First-principles data

| Compound | Symmetry | System | Method | Remark | Result |
|---|---|---|---|---|---|
| Sr2RuCuSi2 | P-4m2, No. 115 | - | PBEsol | without LO-TO splitting | highest phonon wavenumber at q = 0 (without LO–TO splitting) 364 cm⁻¹ |
| AgCu2PS4 | Pmn21, No. 31 | (001)-plane biaxial strain: -0.8% | PBEsol | - | theoretical bandgap energy 1.09 eV |